We ran r2SCAN+rVV10 on CuScSe2 [C2/m] and found that its Debye-averaged speed of sound is 2.81 km s⁻¹, its maximum speed of sound in any direction is 5.01 km s⁻¹, its minimum sound velocity over all directions is 2.12 km s⁻¹, its acoustic impedance Z (polycrystal) is 24.8 MRayl and its Cahill minimum thermal conductivity κ_min at room temperature is 0.67 W/m·K.
When marcasite-type FeP₂ [Pnnm, no. 58] is calculated with r²SCAN, the Debye-averaged speed of sound is 6.23 km s⁻¹, the maximum speed of sound in any direction is 9.73 km s⁻¹, the minimum sound velocity over all directions is 4.71 km s⁻¹, the acoustic impedance Z (polycrystal) is 46.4 MRayl and the Cahill minimum thermal conductivity κ_min at room temperature is 1.48 W/m·K.
We ran r²SCAN on BiCo₂O₆ [P3̄1m, no. 162] (remark: metallic, and in good metals electrons carry most of the heat) and found that its Debye-averaged speed of sound is 3.75 km s⁻¹, its maximum speed of sound in any direction is 6.47 km s⁻¹, its minimum sound velocity over all directions is 2.89 km s⁻¹, its acoustic impedance Z (polycrystal) is 42.5 MRayl and its Cahill minimum thermal conductivity κ_min at room temperature is 1.23 W/m·K.
We ran r²SCAN on GaAl₃N₄ [Pm, no. 6] and found that its Debye-averaged speed of sound is 6.23 km s⁻¹, its maximum speed of sound in any direction is 9.93 km s⁻¹, its minimum sound velocity over all directions is 5.32 km s⁻¹, its acoustic impedance Z (polycrystal) is 39.0 MRayl and its Cahill minimum thermal conductivity κ_min at room temperature is 1.59 W/m·K.